Simulation summary

formula & symmetry & system & functional & remark & result \\
\hline
SrNiCu2(10-10) & R-3m & slab thickness = 5.9 Å & r²SCAN+rVV10 & - & computed VBM–CBM gap 0.00 eV \\
L12 Ag3In & - & Rh-on-Ag substitution, substituted fraction x = 1/24 & r²SCAN+rVV10 & doubtful: the average over energy may be far from the value at the Fermi level itself, and can even change the other way & near-Fermi-level density of states (DOS, window half-width ≈ 0.4 eV) 0.322 states/eV per atom \\
Ta3In(110) & P4/mmm & slab thickness = 12.1 Å & r²SCAN+D3(BJ) & - & surface energy σ 2.47 J/m^2 \\
Co4Pd4PtNi4 & I4/m & - & optPBE-vdW & - & computed VBM–CBM gap 0.00 eV \\
BeHg3S4(100) & I-42m & slab thickness = 5.6 Å & DFT (PBEsol) & - & computed lowest direct band-gap energy E_dir 1.099 eV \\
ThIrSi3 & I4mm & neutral H interstitial defect, -2% biaxial strain in the (001) plane of the ordered structure, 25-atom supercell & DFT (PBEsol) & - & displacement d_max of the most displaced host atom 0.098 Å \\
TiPt4 & - & thin (001)-oriented layer, thickness ≈ 14 Å, indices referred to the ordered cell, Ir substituted for the outermost Pt & HISS+SOC & - & workfunction 4.53 eV \\
CdInPS & R3m & (11-20) surface, 6.2 Å film & TASK & - & ionisation energy 5.75 eV \\
ordered Zr0.5Ti0.5Fe & P4/mmm & vanadium-on-Ti substitution, substituted fraction x = 1/8 & DFT (PBEsol) & - & substitution energy E_sub 0.78 eV \\
Rb2CaMgSb2 & P-4m2 & neutral antisite Rb on the Ca sublattice, simulation box of 24 atoms & DFT (PBEsol) & - & total magnetization of the cell 1 Bohr magnetons; maximum local spin moment 0.137 Bohr magnetons \\
Mo5Ag & C2/m & - & DFT (PBEsol) & - & volume per atom 15.5 Å^3/atom \\
HfTiTe4 & Imma & Sc substituting for Hf, 1 in 4 & r2SCAN meta-GGA & - & near-Fermi-level density of states (DOS, window half-width ≈ 0.4 eV) 0.289 states/eV per atom \\
BaAl2Te4 & P4/nbm & (100) surface, 8.4 Å film & BLYP+D3 & - & computed lowest direct band-gap energy E_dir 2.390 eV \\
La2Ni3GaGe4 & P-4m2 & neutral Ga-on-La antisite, 30-atom cell & DFT (PBEsol) & - & near-Fermi-level density of states (DOS, window half-width ≈ 0.4 eV) 0.454 states/eV per atom \\
MnRuNiGa & F-43m & - & HISS & - & magnetization M 1.16 μ_B/atom \\
TiTaC2 & P4mm & Pb substituting for Ta (site 1 of 3), 1 in 12 & r2SCAN meta-GGA & - & near-Fermi-level density of states (DOS, window half-width ≈ 0.4 eV) 0.279 states/eV per atom \\
ZrNiSi & Pnma & neutral Si vacancy, 24 atoms per supercell, pure elements as reference & DFT (PBEsol) & - & formation enthalpy 3.83 eV \\
CoPtPdNi & I-4m2 & - & PBEsol+SOC & - & near-Fermi-level density of states (DOS, window half-width ≈ 0.2 eV) 1.271 states/eV per atom; maximum local spin moment 1.877 Bohr magnetons; largest magnitude of the atomic orbital moment μ_L 0.102 Bohr magnetons \\
ordered W0.5Mo0.5SeTe & - & neutral Te vacancy in a sheet, 36 atoms per supercell, pure elements as reference & TM & doubtful: it includes the strain energy of another functional's geometry & formation enthalpy 2.63 eV \\
Ti5Mo3 & Pmm2 & neutral B interstitial defect, 32-site supercell, μ_Mo at the Mo-rich limit & HSE06 hybrid DFT & doubtful: it includes the strain energy of another functional's geometry & formation enthalpy -0.43 eV \\
LaScZn2(110) & P4/mmm & slab thickness = 7.3 Å & HSE12s & - & workfunction 3.40 eV \\
Ga2AlBAs4(11-20) & R3m & slab thickness = 5.8 Å & sX-LDA & - & electron affinity (EA) 4.63 eV \\
Bi2O2Se & I4/mmm & - & GAM & - & computed largest energy gap near the Fermi level 0.423 eV; computed energy separation between the highest filled and lowest empty states 0.423 eV \\
La6SbBi5(010) & C2/m & slab thickness = 20.8 Å & r2SCAN meta-GGA & - & near-Fermi-level density of states (DOS, window half-width ≈ 0.2 eV) 0.187 states/eV per atom \\
A15 Cr3Pt & Pm-3n & Sn-on-Pt substitution, substituted fraction x = 1/8 & vdW-DF2 & - & near-Fermi-level density of states (DOS, window half-width ≈ 0.4 eV) 1.307 states/eV per atom \\
ordered Ga0.125Al0.875As0.5Sb0.5 & R3m & neutral antisite Al on the As sublattice (site 4 of 4), 48 atoms per supercell, pure elements as reference & SOGGA & doubtful: it includes the strain energy of another functional's geometry & formation enthalpy 3.24 eV \\
Ag2CuVTe4 & P-42m & neutral antisite Cu on the Ag sublattice, simulation box of 32 atoms & DSH & - & computed largest energy gap near the Fermi level 1.356 eV; computed energy separation between the highest filled and lowest empty states 1.356 eV \\
ScCrAs2(11-20) & R-3m & slab thickness = 3.8 Å & HSE06 hybrid DFT & - & near-Fermi-level density of states (DOS, window half-width ≈ 0.2 eV) 0.198 states/eV per atom; spin polarisation of the electronic states near the Fermi level 99.79 %; maximum local spin moment 3.383 Bohr magnetons \\
ReSeTe(001) & F-43m & slab thickness = 15.3 Å & r²SCAN+rVV10 & - & workfunction 4.73 eV \\
YHfPt4Ga2(11-20) & P-6m2 & slab thickness = 6.4 Å & DFT (PBEsol) & - & surface energy σ 1.70 J/m^2 \\
Fe4Pt5Ni & P4/mmm & - & DFT (PBEsol) & - & near-Fermi-level density of states (DOS, window half-width ≈ 0.4 eV) 0.983 states/eV per atom; spin polarisation of the electronic states near the Fermi level -23.74 %; maximum local spin moment 2.901 Bohr magnetons \\
ZrMo3C2N2(010) & C2/m & slab thickness = 5.9 Å & r²SCAN+SOC & - & computed VBM–CBM gap 0.00 eV \\